Simulation summary

compound & system & functional & remark & segregation energy from the film's middle (negative if favorable) [eV per Ce] \\
\hline
vacuum-separated HfO₂ (101) slab containing 6 cation planes and constructed from the tetragonal structure (space group P42/nmc) & indexed on a 3.6 × 3.6 × 5.2 Å cell, bare, doped with 1 Ce for Hf per 45 Å² cell, dopants in the second cation layer & r2SCAN+rVV10 & this method missed its lab check; the doped film is only metastable & -0.011 \\